Calculated properties

MS2 gives CsSnIBr2 perovskite (P4/mmm, No. 123) a hole mass (harmonic mean over directions) of 0.045 m_e. PBE+D3(BJ) gives monoclinic CaMgCd2Cl8 (P2/m, No. 10) (superlattice period 1 + 1) (remark: doubtful) a hole mass (harmonic mean over directions) of 1.576 m_e. LDA predicts that As2SSeI2 (Pmn21) has a hole mass (harmonic mean over directions) of 0.622 m_e. PW91 gives hexagonal LaScO3 (P63/mmc, No. 194) a hole mass (harmonic mean over directions) of 1.944 m_e. PBEsol predicts that hexagonal ordered LaBr1.5Cl1.5 (P-6, No. 174) (superlattice period 1 + 1) (remark: doubtful) has a hole mass (harmonic mean over directions) of 1.000 m_e. PBEsol predicts that rhombohedral LiBiSn2O6 (R3, No. 146) has a hole mass (harmonic mean over directions) of 1.677 m_e and a highest zone-centre vibration of the computed cell of 692.9 cm⁻¹. GLLB-SC predicts that orthorhombic ordered Cd0.5Hg0.5S (Pmn21, No. 31) has a hole mass (harmonic mean over directions) of 0.257 m_e. PBEsol predicts that tetragonal AlGaPAs (P-4m2, No. 115) (superlattice period 4 + 4) has a hole mass (harmonic mean over directions) of 0.238 m_e. PBEsol gives tetragonal CsLu2CAs (P4mm, No. 99) (remark: doubtful) a hole mass (harmonic mean over directions) of 0.605 m_e. LDA gives hexagonal HCdOCl (P63mc, No. 186) (remark: doubtful) a hole mass (harmonic mean over directions) of 1.544 m_e. LDA gives Sn4SSe3 (Pm) a hole mass (harmonic mean over directions) of 0.433 m_e. PBEsol gives CaCl2-type CaBr2 (Pnnm) a hole mass (harmonic mean over directions) of 0.864 m_e. PBE predicts that monoclinic PdBrCl (P2/c, No. 13) (superlattice period 2 + 2) (remark: doubtful) has a hole mass (harmonic mean over directions) of 2.963 m_e. revPBE gives cubic BaSrZnMoO6 (F-43m, No. 216) (superlattice period 1 + 1) (remark: doubtful) a hole mass (harmonic mean over directions) of 0.717 m_e. PBEsol predicts that monoclinic GeSiAs2O (Cc, No. 9) has a hole mass (harmonic mean over directions) of 0.516 m_e. GFN1-xTB (tight binding) predicts that MoWSSe3 (P3m1) (2 + 2 superlattice) has a hole mass (harmonic mean over directions) of 0.766 m_e. r²SCAN gives tetragonal NaAgCl2 (P4/mmm, No. 123) (superlattice period 3 + 3) a hole mass (harmonic mean over directions) of 0.755 m_e. mBJ predicts that monoclinic Cd4S2TeSe (Pm, No. 6) (superlattice period 1 + 1) has a hole mass (harmonic mean over directions) of 0.449 m_e. BLYP predicts that orthorhombic RbKNb2O6 (Pma2, No. 28) (superlattice period 2 + 2) (remark: doubtful) has a hole mass (harmonic mean over directions) of 1.697 m_e. PBEsol gives monoclinic Al3P2As (Cm, No. 8) a hole mass (harmonic mean over directions) of 0.360 m_e. PBEsol predicts that orthorhombic ordered Ga0.5Al0.5As (Pmc21, No. 26) has a hole mass (harmonic mean over directions) of 0.183 m_e. PBEsol predicts that triclinic ZrTiSi2N4O2 (P1, No. 1) (superlattice period 1 + 1) has a hole mass (harmonic mean over directions) of 1.844 m_e. PBE gives trigonal CdHgZn2Te4 (P3m1, No. 156) (superlattice period 1 + 1) a hole mass (harmonic mean over directions) of 0.130 m_e. PBEsol gives orthorhombic FeSeS (Pmn21, No. 31) a hole mass (harmonic mean over directions) of 0.750 m_e.